Relaxed structures from a DFT study of the etch step (*O)SiF3 + H2O(g) → *OH + SiF3(OH)(g) (H2O breaking the last Si-O back bond; once the site has reacted with 2 HF; the site also has a dative bond to *NH2) on amorphous Si2N2O with 1.7 NH2, 3.4 OH and 3.4 NH per nm²

They can include metastable forms, forms that only their symmetry keeps from distorting, and reference structures, such as a clean host or a free molecule. Many lattices were held, and may come from another functional. Learned potentials proposed many of the starting structures, and made any amorphous part.

A slab (3 F, 25 H, 38 N, 17 O and 35 Si atoms), relaxed in r2SCAN+rVV10 with the first 43 atoms held:
118
Lattice="10.922 0 0 0.0679 10.7905 0 0 0 27.5" pbc="T T F"
H 0.708 9.594 6
H 10.115 7.177 6.79
N 0.896 10.101 6.853
H 7.609 5.787 6.981
H 4.85 7.588 7.139
H 3.106 3.447 7.18
H 0.412 4.178 7.151
H 6.426 8.573 7.28
H 3.903 5.499 7.486
H 7.761 3.693 7.649
O 9.733 1.228 7.785
H 4.053 0.94 7.923
N 7.094 8.241 7.956
Si 10.594 10.637 7.956
N 2.712 3.195 8.079
Si 4.576 6.609 8.206
Si 7.427 6.565 8.23
Si 10.137 7.73 8.165
N 9.49 9.339 8.226
N 7.232 0.273 8.261
Si 1.631 9.395 8.302
H 3.095 9.39 8.338
N 7.762 3.069 8.437
Si 1.142 3.917 8.402
H 6.286 0.528 8.525
Si 8.35 1.501 8.583
N 0.922 7.84 8.628
Si 3.59 1.934 8.909
Si 7.85 9.495 8.861
N 6.018 6.035 9.082
N 8.939 6.819 9.06
N 0.775 10.541 9.269
N 3.588 7.161 9.469
O 0.424 2.97 9.571
N 1.164 5.246 9.554
Si 1.85 6.815 9.665
O 4.874 2.335 9.835
O 2.588 1.441 10.069
Si 8.107 3.356 10.133
N 8.503 1.684 10.305
N 9.365 4.446 10.44
Si 9.002 6.091 10.548
Si 0.161 4.258 10.594
Si 1.465 0.431 10.616
N 7.653 9.67 10.609
Si 6.156 5.459 10.716
N 6.69 3.832 10.951
Si 3.834 7.157 11.187
Si 7.766 0.55 11.265
Si 5.553 2.583 11.303
N 7.505 6.34 11.342
O 10.337 6.598 11.304
N 2.099 7.238 11.347
O 2.447 10.015 11.278
O 4.791 5.872 11.486
N 0.45 1.026 11.918
N 6.277 1.129 11.988
O 4.412 8.343 12.136
Si 1.817 8.755 12.081
N 0.15 9.093 12.13
O 4.573 3.402 12.273
Si 7.963 9.218 12.308
N 0.399 3.996 12.353
N 8.809 10.728 12.533
Si 10.42 7.627 12.576
Si 10.47 10.606 12.715
Si 0.88 2.399 12.887
Si 7.951 6.45 12.977
N 8.819 7.919 12.96
N 2.493 2.266 13.308
N 6.635 9.323 13.397
Si 5.926 0.171 13.453
Si 3.715 3.427 13.638
Si 10.615 5.064 13.609
N 8.895 5.154 13.625
N 0.338 6.67 13.712
N 2.347 8.582 13.717
Si 4.008 8.955 13.65
N 4.311 10.66 13.692
O 3.296 4.849 14.243
N 6.821 6.453 14.231
O 0.089 2.169 14.334
Si 3.295 1.135 14.36
O 10.696 10.492 14.352
O 6.843 3.6 14.614
Si 6.459 8.098 14.688
O 6.628 0.911 14.75
N 4.447 2.367 14.79
Si 7.604 5.004 14.846
Si 1.447 7.527 14.758
N 4.802 8.258 14.983
Si 0.413 0.85 15.257
Si 6.057 2.342 15.318
N 10.927 4.578 15.344
N 2.091 0.575 15.443
H 0.32 3.617 15.466
H 4.302 7.537 15.491
H 10.896 9.032 15.45
H 0.714 5.203 15.757
N 2.314 6.532 15.844
H 10.026 4.707 15.869
O 0.58 8.393 15.854
Si 3.274 5.085 15.997
F 4.911 5.059 16.021
O 7.454 8.399 15.953
H 2.367 10.512 15.954
F 2.413 3.705 16.21
H 7.604 9.33 16.15
N 8.242 5.066 16.432
O 10.559 0.951 16.677
H 2.16 6.908 16.777
H 8.265 5.981 16.87
N 6.349 2.42 17
H 7.854 4.369 17.063
H 0.181 1.095 17.455
H 6.528 1.556 17.491
H 5.711 2.997 17.535
F 3.312 5.289 17.654

A slab (26 H, 38 N, 17 O and 34 Si atoms), relaxed in r2SCAN+rVV10 with the first 43 atoms held:
115
Lattice="10.922 0 0 0.0679 10.7905 0 0 0 27.5" pbc="T T F"
H 0.708 9.594 6
H 10.115 7.177 6.79
N 0.896 10.101 6.853
H 7.609 5.787 6.981
H 4.85 7.588 7.139
H 3.106 3.447 7.18
H 0.412 4.178 7.151
H 6.426 8.573 7.28
H 3.903 5.499 7.486
H 7.761 3.693 7.649
O 9.733 1.228 7.785
H 4.053 0.94 7.923
N 7.094 8.241 7.956
Si 10.594 10.637 7.956
N 2.712 3.195 8.079
Si 4.576 6.609 8.206
Si 7.427 6.565 8.23
Si 10.137 7.73 8.165
N 9.49 9.339 8.226
N 7.232 0.273 8.261
Si 1.631 9.395 8.302
H 3.095 9.39 8.338
N 7.762 3.069 8.437
Si 1.142 3.917 8.402
H 6.286 0.528 8.525
Si 8.35 1.501 8.583
N 0.922 7.84 8.628
Si 3.59 1.934 8.909
Si 7.85 9.495 8.861
N 6.018 6.035 9.082
N 8.939 6.819 9.06
N 0.775 10.541 9.269
N 3.588 7.161 9.469
O 0.424 2.97 9.571
N 1.164 5.246 9.554
Si 1.85 6.815 9.665
O 4.874 2.335 9.835
O 2.588 1.441 10.069
Si 8.107 3.356 10.133
N 8.503 1.684 10.305
N 9.365 4.446 10.44
Si 9.002 6.091 10.548
Si 0.161 4.258 10.594
Si 1.465 0.431 10.615
N 7.664 9.659 10.61
Si 6.162 5.46 10.719
N 6.686 3.827 10.952
Si 3.83 7.194 11.18
Si 7.784 0.534 11.258
Si 5.584 2.542 11.277
O 10.325 6.613 11.306
N 2.103 7.242 11.349
O 2.442 10.005 11.266
N 7.507 6.325 11.36
O 4.792 5.893 11.509
N 0.473 1.029 11.923
N 6.283 1.098 11.957
Si 1.79 8.758 12.078
N 0.126 9.089 12.098
O 4.395 8.367 12.154
O 4.594 3.276 12.282
N 0.383 4.02 12.339
Si 7.959 9.22 12.32
N 8.813 10.729 12.539
Si 10.405 7.625 12.591
Si 10.48 10.603 12.706
Si 0.831 2.438 12.894
Si 7.957 6.429 13.005
N 8.799 7.917 12.979
Si 5.894 0.192 13.434
N 2.433 2.35 13.424
H 4.213 5.502 13.39
N 6.613 9.351 13.395
Si 3.747 3.403 13.634
Si 10.664 5.056 13.741
N 8.907 5.164 13.7
N 0.332 6.713 13.743
N 2.307 8.631 13.722
Si 3.962 9.013 13.658
N 4.267 10.728 13.712
O 3.587 4.99 13.93
N 6.792 6.468 14.245
O 10.882 2.12 14.268
O 10.711 10.435 14.338
Si 3.238 1.18 14.444
O 6.571 0.975 14.712
Si 6.428 8.121 14.679
O 6.804 3.694 14.772
Si 1.408 7.594 14.798
N 4.389 2.436 14.91
Si 7.646 5.078 14.945
N 4.774 8.297 14.969
Si 0.325 0.857 15.239
N 0.246 4.54 15.277
Si 6.043 2.379 15.374
N 2.01 0.644 15.508
H 2.952 5.881 15.47
H 4.221 7.647 15.525
H 0.273 3.584 15.575
H 10.808 8.989 15.577
H 0.925 5.126 15.743
N 2.418 6.67 15.812
O 0.575 8.418 15.944
O 7.404 8.434 15.963
H 2.271 10.629 16.098
H 7.454 9.361 16.216
N 8.006 5.329 16.586
O 10.505 0.987 16.674
H 9.547 1.088 16.66
H 8.21 6.298 16.808
H 2.225 6.665 16.802
N 6.457 2.334 17.025
H 8.731 4.742 16.983
H 6.567 3.229 17.487
H 6.019 1.668 17.645

A slab (26 H, 38 N, 17 O and 34 Si atoms), relaxed in r2SCAN+rVV10 with the first 43 atoms held:
115
Lattice="10.922 0 0 0.0679 10.7905 0 0 0 27.5" pbc="T T F"
H 0.708 9.594 6
H 10.115 7.177 6.79
N 0.896 10.101 6.853
H 7.609 5.787 6.981
H 4.85 7.588 7.139
H 3.106 3.447 7.18
H 0.412 4.178 7.151
H 6.426 8.573 7.28
H 3.903 5.499 7.486
H 7.761 3.693 7.649
O 9.733 1.228 7.785
H 4.053 0.94 7.923
N 7.094 8.241 7.956
Si 10.594 10.637 7.956
N 2.712 3.195 8.079
Si 4.576 6.609 8.206
Si 7.427 6.565 8.23
Si 10.137 7.73 8.165
N 9.49 9.339 8.226
N 7.232 0.273 8.261
Si 1.631 9.395 8.302
H 3.095 9.39 8.338
N 7.762 3.069 8.437
Si 1.142 3.917 8.402
H 6.286 0.528 8.525
Si 8.35 1.501 8.583
N 0.922 7.84 8.628
Si 3.59 1.934 8.909
Si 7.85 9.495 8.861
N 6.018 6.035 9.082
N 8.939 6.819 9.06
N 0.775 10.541 9.269
N 3.588 7.161 9.469
O 0.424 2.97 9.571
N 1.164 5.246 9.554
Si 1.85 6.815 9.665
O 4.874 2.335 9.835
O 2.588 1.441 10.069
Si 8.107 3.356 10.133
N 8.503 1.684 10.305
N 9.365 4.446 10.44
Si 9.002 6.091 10.548
Si 0.161 4.258 10.594
Si 1.462 0.431 10.612
N 7.656 9.664 10.613
Si 6.161 5.463 10.721
N 6.689 3.83 10.952
Si 3.849 7.194 11.182
Si 7.775 0.54 11.26
Si 5.578 2.558 11.278
O 10.328 6.607 11.307
O 2.437 10.005 11.27
N 7.508 6.329 11.361
N 2.115 7.225 11.363
O 4.795 5.895 11.491
N 0.437 1.023 11.893
N 6.278 1.113 11.965
Si 1.796 8.753 12.083
N 0.13 9.08 12.097
O 4.571 3.321 12.25
O 4.392 8.38 12.157
N 0.392 4.024 12.342
Si 7.953 9.224 12.324
N 8.806 10.732 12.541
Si 10.406 7.619 12.59
Si 10.471 10.595 12.693
Si 0.808 2.418 12.868
Si 7.951 6.438 13.006
N 8.802 7.922 12.977
H 2.722 5.373 13.144
N 2.421 2.276 13.327
Si 5.891 0.206 13.443
N 6.616 9.366 13.41
Si 3.662 3.411 13.559
N 8.897 5.168 13.701
N 0.341 6.703 13.743
N 2.307 8.627 13.73
Si 3.965 9.012 13.667
N 4.269 10.728 13.721
O 3.25 4.954 13.841
Si 10.645 5.052 13.753
O 10.879 2.125 14.256
N 6.808 6.495 14.261
O 10.719 10.44 14.325
Si 3.228 1.188 14.409
O 6.528 1.016 14.725
Si 6.427 8.136 14.695
O 6.787 3.723 14.764
Si 1.394 7.607 14.812
N 4.341 2.501 14.854
Si 7.637 5.098 14.952
N 4.773 8.31 14.987
Si 0.327 0.862 15.228
N 0.212 4.539 15.295
Si 5.988 2.432 15.356
N 2.012 0.675 15.502
H 2.907 5.878 15.513
H 4.227 7.637 15.522
H 0.248 3.581 15.583
H 10.788 9.008 15.565
H 0.902 5.117 15.756
N 2.402 6.69 15.84
O 0.541 8.428 15.941
O 7.393 8.453 15.987
H 2.291 10.698 16.133
H 7.364 9.363 16.297
H 9.546 1.042 16.65
N 7.998 5.333 16.595
O 10.507 0.984 16.663
H 8.209 6.299 16.826
H 2.194 6.693 16.826
N 6.34 2.405 17.021
H 8.714 4.736 16.991
H 6.478 3.304 17.467
H 5.861 1.769 17.641

A slab (26 H, 38 N, 17 O and 34 Si atoms), relaxed in r2SCAN+rVV10 with the first 43 atoms held:
115
Lattice="10.922 0 0 0.0679 10.7905 0 0 0 27.5" pbc="T T F"
H 0.708 9.594 6
H 10.115 7.177 6.79
N 0.896 10.101 6.853
H 7.609 5.787 6.981
H 4.85 7.588 7.139
H 3.106 3.447 7.18
H 0.412 4.178 7.151
H 6.426 8.573 7.28
H 3.903 5.499 7.486
H 7.761 3.693 7.649
O 9.733 1.228 7.785
H 4.053 0.94 7.923
N 7.094 8.241 7.956
Si 10.594 10.637 7.956
N 2.712 3.195 8.079
Si 4.576 6.609 8.206
Si 7.427 6.565 8.23
Si 10.137 7.73 8.165
N 9.49 9.339 8.226
N 7.232 0.273 8.261
Si 1.631 9.395 8.302
H 3.095 9.39 8.338
N 7.762 3.069 8.437
Si 1.142 3.917 8.402
H 6.286 0.528 8.525
Si 8.35 1.501 8.583
N 0.922 7.84 8.628
Si 3.59 1.934 8.909
Si 7.85 9.495 8.861
N 6.018 6.035 9.082
N 8.939 6.819 9.06
N 0.775 10.541 9.269
N 3.588 7.161 9.469
O 0.424 2.97 9.571
N 1.164 5.246 9.554
Si 1.85 6.815 9.665
O 4.874 2.335 9.835
O 2.588 1.441 10.069
Si 8.107 3.356 10.133
N 8.503 1.684 10.305
N 9.365 4.446 10.44
Si 9.002 6.091 10.548
Si 0.161 4.258 10.594
Si 1.462 0.433 10.609
N 7.655 9.663 10.609
Si 6.161 5.464 10.723
N 6.69 3.831 10.951
Si 3.83 7.164 11.193
Si 7.77 0.541 11.257
Si 5.571 2.569 11.285
O 10.329 6.6 11.313
N 2.098 7.244 11.349
O 2.445 10.02 11.273
N 7.514 6.322 11.373
O 4.795 5.88 11.493
N 0.432 1.026 11.888
N 6.273 1.116 11.966
Si 1.801 8.763 12.072
N 0.132 9.092 12.09
O 4.392 8.355 12.154
O 4.598 3.358 12.284
N 0.392 4.009 12.332
Si 7.956 9.217 12.314
N 8.8 10.73 12.537
Si 10.415 7.63 12.582
Si 10.466 10.601 12.687
Si 0.825 2.407 12.861
Si 7.972 6.432 13.015
N 8.811 7.922 12.975
N 2.438 2.248 13.318
Si 5.899 0.189 13.435
N 6.62 9.348 13.396
Si 3.67 3.394 13.581
Si 10.683 5.059 13.692
N 8.929 5.163 13.725
N 0.343 6.717 13.737
N 2.313 8.644 13.722
Si 3.978 8.992 13.657
N 4.282 10.704 13.711
O 3.156 4.886 13.932
O 10.902 2.136 14.261
N 6.834 6.481 14.274
O 10.709 10.453 14.321
Si 3.24 1.154 14.4
H 2.272 4.789 14.371
O 6.567 0.979 14.72
Si 6.445 8.128 14.691
N 4.366 2.442 14.848
O 6.79 3.703 14.794
Si 1.409 7.626 14.794
Si 7.648 5.076 14.958
N 4.793 8.302 14.98
N 0.516 4.522 15.146
Si 0.338 0.862 15.225
Si 6.004 2.384 15.35
N 2.02 0.653 15.496
H 0.29 3.623 15.536
H 10.751 8.988 15.526
H 3.012 6.007 15.612
H 4.238 7.684 15.568
H 0.539 5.237 15.862
N 2.433 6.789 15.877
O 0.51 8.422 15.913
O 7.424 8.472 15.967
H 2.291 10.672 16.124
H 7.463 9.409 16.187
H 9.554 1.044 16.637
N 8.016 5.285 16.596
O 10.515 0.997 16.661
H 2.15 6.768 16.845
H 8.391 6.175 16.894
N 6.358 2.314 17.023
H 8.359 4.516 17.152
H 6.237 3.173 17.545
H 5.982 1.543 17.557

A slab (26 H, 38 N, 17 O and 34 Si atoms), relaxed in r2SCAN+rVV10 with the first 43 atoms held:
115
Lattice="10.922 0 0 0.0679 10.7905 0 0 0 27.5" pbc="T T F"
H 0.708 9.594 6
H 10.115 7.177 6.79
N 0.896 10.101 6.853
H 7.609 5.787 6.981
H 4.85 7.588 7.139
H 3.106 3.447 7.18
H 0.412 4.178 7.151
H 6.426 8.573 7.28
H 3.903 5.499 7.486
H 7.761 3.693 7.649
O 9.733 1.228 7.785
H 4.053 0.94 7.923
N 7.094 8.241 7.956
Si 10.594 10.637 7.956
N 2.712 3.195 8.079
Si 4.576 6.609 8.206
Si 7.427 6.565 8.23
Si 10.137 7.73 8.165
N 9.49 9.339 8.226
N 7.232 0.273 8.261
Si 1.631 9.395 8.302
H 3.095 9.39 8.338
N 7.762 3.069 8.437
Si 1.142 3.917 8.402
H 6.286 0.528 8.525
Si 8.35 1.501 8.583
N 0.922 7.84 8.628
Si 3.59 1.934 8.909
Si 7.85 9.495 8.861
N 6.018 6.035 9.082
N 8.939 6.819 9.06
N 0.775 10.541 9.269
N 3.588 7.161 9.469
O 0.424 2.97 9.571
N 1.164 5.246 9.554
Si 1.85 6.815 9.665
O 4.874 2.335 9.835
O 2.588 1.441 10.069
Si 8.107 3.356 10.133
N 8.503 1.684 10.305
N 9.365 4.446 10.44
Si 9.002 6.091 10.548
Si 0.161 4.258 10.594
Si 1.465 0.431 10.614
N 7.663 9.662 10.61
Si 6.159 5.456 10.714
N 6.69 3.826 10.951
Si 3.831 7.155 11.195
Si 7.779 0.538 11.254
Si 5.579 2.552 11.281
O 10.327 6.608 11.306
O 2.443 10.012 11.278
N 7.506 6.327 11.354
N 2.097 7.236 11.35
O 4.793 5.869 11.477
N 0.459 1.026 11.917
N 6.279 1.099 11.949
Si 1.797 8.753 12.073
N 0.131 9.089 12.101
O 4.389 8.356 12.152
O 4.605 3.277 12.301
Si 7.956 9.228 12.316
N 0.373 4.01 12.357
N 8.811 10.735 12.537
Si 10.397 7.629 12.579
Si 10.474 10.6 12.701
Si 0.839 2.42 12.888
Si 7.937 6.445 12.997
N 8.794 7.925 12.971
Si 5.906 0.21 13.434
N 2.446 2.323 13.372
N 6.621 9.37 13.403
Si 3.708 3.456 13.616
Si 10.635 5.048 13.714
N 8.885 5.184 13.702
N 0.306 6.704 13.738
N 2.31 8.626 13.726
Si 3.971 8.996 13.653
N 4.288 10.713 13.74
O 3.47 5.017 13.799
N 6.793 6.492 14.249
O 10.925 2.117 14.291
O 10.705 10.435 14.34
Si 3.249 1.19 14.415
H 3.163 5.487 14.623
O 6.572 1.031 14.692
Si 6.433 8.139 14.676
O 6.797 3.696 14.798
Si 1.398 7.572 14.762
N 4.343 2.481 14.915
Si 7.624 5.085 14.938
N 4.757 8.248 14.973
Si 0.353 0.836 15.235
H 4.334 7.363 15.238
N 0.204 4.549 15.3
Si 5.981 2.404 15.375
N 2.039 0.618 15.491
H 0.038 3.577 15.511
H 10.885 9.036 15.56
N 2.36 6.459 15.687
H 1.768 5.642 15.893
O 0.609 8.415 15.931
H 10.564 5.09 15.958
O 7.394 8.492 15.961
H 2.307 10.532 15.967
H 7.591 9.428 16.073
O 10.471 0.918 16.649
N 8.107 5.276 16.554
H 2.702 6.843 16.561
H 8.238 6.222 16.89
N 6.187 2.38 17.075
H 7.651 4.693 17.244
H 0.092 1.044 17.43
H 7.025 1.949 17.443
H 5.389 2.099 17.626
